First-principles data

crystal; symmetry; case; theory; remark; electronic contribution to the dielectric constant; experiment
B2 TlCl; -; -; PBE; -; 5.05; electronic permittivity = 5.1 (square of refractive index)
double perovskite Ba2EuSbO6; -; on the r2SCAN+D3 structure; HSE06; on the structure from r²SCAN+D3; 3.88; -
rock-salt LiBr; Fm-3m, No. 225; on the r2SCAN+rVV10 structure; r2SCAN; -; 3.25; electronic permittivity = 3.22 (low temperature)
KTaO3; Pm-3m, No. 221; on the r2SCAN+D4 structure; r2SCAN; -; 4.91; electronic permittivity = 4.592